First-principles data

| formula | space group | system | theory | electronic density of states near the Fermi level (within about 0.4 eV) [states/eV per atom] | spin polarization ratio near the Fermi energy [%] | cell spin magnetic moment [μ_B] | largest on-site spin moment [μ_B] |
|---|---|---|---|---|---|---|---|
| EuCsSi4 | Pmmm | Al_Si defect (8-fold site), 1 in 16 | PBEsol | 1.417 | 72.67 | 27.38 | 6.629 |